compound, case, method, remark, vertical level above valence band of bixbyite In2O3 (charge +1 to +2) [eV], relaxation energy after the vertical transition (charge +1 to +2) [eV], mass-weighted displacement ΔQ between the charge states (+2/+1) [amu^½ Å]
O vacancy near the interface of amorphous Al2O3 on bixbyite In2O3(001), "0.1 Å into the amorphous Al2O3 from interface 1, at a site bonded to 2 Al + 2 In", HSE06, one site in one model; one charge is only metastable; a nearby site is lower; a lower state of another sort isn't counted; includes a wider rearrangement of the stack; not converged with the cell's size; a lower structure may be missing; this method missed its lab check; includes rebonding, 1.74, 1.09, 5.3